Computed values

## LaAlO3 (Imma), In substituting for Al, 1 in 12
SevenNet-0 (machine-learned potential) results
substitutional energy: 5.14 eV

## YP5 (P21/m), Hf substituting for Y, 1 in 6
WC results
remark: doubtful: it includes the strain energy of another functional's geometry
substitutional energy: 1.06 eV

## B4PAs2Sb (R3m, no. 160), C_B defect (next to 4 As), 1-in-16 replacement
r2SCAN+rVV10 results
remark: doubtful: it includes the strain energy of another functional's geometry
substitutional energy: 2.93 eV

## Hf2Ti3N4 (P-3m1), O substituting for N (site 2 of 2), 1 in 16
DFT (PBEsol) results
substitutional energy: -1.44 eV

## LiIrBi2O6 (R3, no. 146), Sb_Bi defect (site 2 of 2), 1-in-6 replacement
MACE-MPA-0 (machine-learned potential) results
substitutional energy: -0.16 eV

## FrAlGe (P4/nmm, no. 129), As_Ge defect, 1-in-8 replacement
DFT (PBEsol) results
substitutional energy: -0.73 eV

## Y2Ru2BSi2 (C2/m, no. 12), Ga_B defect, 1-in-4 replacement
BEEF-vdW results
remark: doubtful: it includes the strain energy of another functional's geometry
substitutional energy: 1.71 eV

## YIn7 (Fm-3m, no. 225), Tl_In defect (next to 10 In and 2 Y), 1-in-28 replacement
DFT-LDA results
remark: doubtful: it includes the strain energy of another functional's geometry
substitutional energy: 0.15 eV

## YRh5SnP2 (P4/mmm, no. 123), Ga_Sn defect, 1-in-4 replacement
DFT (PBEsol) results
substitutional energy: 0.40 eV

## Zn2SiO4 phase II, Mo_Zn defect, 1-in-16 replacement
DFT (r2SCAN) results
substitutional energy: 3.60 eV

## Cu3SbSe4 (I-42m, no. 121), Sc_Sb defect, 1-in-4 replacement
hybrid DFT (HSE06) results
substitutional energy: -2.44 eV

## ScTi2Co3 (P4/mmm), Fe substituting for Co (13-fold site), 1 in 12
DFT (r2SCAN) results
remark: doubtful
substitutional energy: 0.63 eV

## ordered NbMoS1.5Se2.5 (P3m1, no. 156), Ta_Nb defect (site 2 of 2), 1-in-6 replacement
TM results
remark: doubtful: it includes the strain energy of another functional's geometry
substitutional energy: 0.10 eV

## Hf3Ta2Ge3 (P63/mcm, no. 193), Pb_Ge defect, 1-in-12 replacement
r2SCAN+SOC results
remark: doubtful: it includes the strain energy of another functional's geometry
substitutional energy: 2.26 eV

## KLaGeSe4 (P21, no. 4), Cl_Se defect (site 4 of 4), 1-in-16 replacement
DFT-LDA results
remark: doubtful: it includes the strain energy of another functional's geometry
substitutional energy: -0.34 eV

## La3Cu2Zn7 (C2/m), Pd substituting for Cu, 1 in 6
hybrid DFT (HSE06) results
substitutional energy: -1.23 eV

## WP4 (C2/c, no. 15), Te_P defect (next to 2 P and 2 W), 1-in-24 replacement
r2SCAN+SOC results
remark: doubtful: it includes the strain energy of another functional's geometry
substitutional energy: 2.39 eV

## K2NiF4-type Ba2ZrO4, Cs_Ba defect, 1-in-10 replacement
BEEF-vdW results
remark: doubtful: it includes the strain energy of another functional's geometry
substitutional energy: 4.45 eV

## Nb3Al2C (P4132, no. 213), Pb_Nb defect, 1-in-24 replacement
DFT (PBEsol) results
substitutional energy: 4.35 eV

## SnGe11 (C2, no. 5), In_Ge defect (site 4 of 6), 1-in-22 replacement
hybrid DFT (HSE06) results
remark: doubtful: it includes the strain energy of another functional's geometry
substitutional energy: 0.72 eV

## YSc2Rh3 (P4/mmm, no. 123), Ir_Rh defect (13-fold site), 1-in-12 replacement
hybrid DFT (HSE06) results
substitutional energy: 0.11 eV

## MnCo2CuN (P2/m, no. 10), Cr_Cu defect, 1-in-6 replacement
hybrid DFT (HSE06) results
substitutional energy: 1.46 eV

## Ta3Nb3AsP5 (P1, no. 1), W_Ta defect (next to 4 As and 2 P), 1-in-12 replacement
BEEF-vdW results
substitutional energy: 0.97 eV

## Ti2Ni (Fd-3m, no. 227), Mg_Ti defect (14-fold site), 1-in-16 replacement
hybrid DFT (HSE06) results
substitutional energy: 0.37 eV

## Cs4AuHCl2 (P2/m, no. 10), S_Cl defect (site 1 of 2), 1-in-8 replacement
DFT-LDA results
remark: doubtful: it includes the strain energy of another functional's geometry
substitutional energy: 3.50 eV

## Ni3Se4O10Cl2 (C2/m, no. 12), Ga_Se defect, 1-in-8 replacement
r2SCAN+rVV10 results
remark: not the ground state; doubtful: it includes the strain energy of another functional's geometry
substitutional energy: -0.78 eV

## YCoGa (P31m), Hg substituting for Ga, 1 in 9
DFT (PBEsol) results
remark: doubtful: the cells may differ in a second way, such as a distortion that only some of them made, so their differences needn't come from the stated change
substitutional energy: 0.73 eV

## Ti2NbMo3N6 (R3, no. 146), As_N defect (site 1 of 2), 1-in-24 replacement
hybrid DFT (HSE06) results
substitutional energy: 4.51 eV

## InAl4Te7 (Pmn21, no. 31), Pb_Al defect (site 2 of 2), 1-in-16 replacement
DFT (r2SCAN) results
substitutional energy: 0.37 eV

## Sr2Bi2O5 (P21/m, no. 11), Zr_Bi defect (site 1 of 2), 1-in-8 replacement
hybrid DFT (HSE06) results
remark: doubtful: it includes the strain energy of another functional's geometry
substitutional energy: -4.45 eV

## Cs5CuO2Te (P4/mmm, no. 123), Cd_Cu defect, 1-in-4 replacement
DFT (PBEsol) results
substitutional energy: 1.13 eV

## corundum-type In2O3, Be_In defect, 1-in-12 replacement
MS1 results
remark: doubtful: it includes the strain energy of another functional's geometry
substitutional energy: 1.29 eV